Calculated properties

Within PET-OMAD-S+D3(BJ) (machine-learned potential), the (110) face of tetragonal AISe (4.4 Å slab) is found to have an E_surf of 0.51 J/m^2.
Within MACE-MPA-0 (machine-learned potential), the (100) face of HfVNiSi2 (I-4m2) (7.5 Å slab) is found to have an E_surf of 2.01 J/m^2.
Within PET-OMAD-S (machine-learned potential), the (11-20) face of Al2AsSb (P3m1) (8.4 Å slab) is found to have an E_surf of 0.56 J/m^2.
The (11-20) face of WC-type niobium(III) nitride (P-6m2) (5.9 Å slab) was studied in PBE (remark: doubtful: it includes the strain energy of another functional's geometry), where its E_surf equals 3.00 J/m^2.